[r2SCAN] CsErS2(0001) slab in R-3m, rhombohedral: surface energy = 0.4 J/m2
[HSE06] Ga5AlSb5As in P3m1: calculated least direct gap = 0.54 eV, calculated band gap with spin-orbit coupling = 0.29 eV
[r2SCAN] CaY2ThC5 in P2/m, monoclinic: density = 5.60 g/cm³, energy above competing phases = 61 meV/atom, cohesive energy = 6.38 eV/atom, states at Fermi level = 0.44 per eV per atom
[PBEsol] A15 V3Sb(210) slab: work function = 4.2 eV
[RPBE] CsRbAg2PdTe3(100) slab in Pbcm, orthorhombic (remark: relaxed again to an a axis 7% longer than its try's): adsorption energy of O by RPBE = 1.51 eV
[r2SCAN, of the electrons alone, at long wavelengths] Lu2Si2O7 (lutetium disilicate) in Fd-3m, cubic: birefringence = 0.000, refractive index = 1.954; vs observed: Lu2Si2O7 (C2/m): refractive index 1.74 (Ce-doped)
[r2SCAN] HfGe in Fm-3m, cubic: bulk modulus = 122 GPa
[r2SCAN] Ac3GeSe2 in Immm, (103) surface: surface energy = 0.6 J/m2
[r2SCAN] Ti2Ru4SnGe(112) slab in P4/mmm, tetragonal: work function = 4.4 eV
[r2SCAN] Ca8Ta16O31 in Cm, monoclinic: net magnetic moment = 0.0 μB/atom
[r2SCAN] SrCa2O3 in P-3m1, trigonal: volume = 15 Å³/atom
[r2SCAN] Al2Se3 (dialuminum triselenide) in Cc, monoclinic, (110) face (remark: may be polar): surface energy = 0.5 J/m2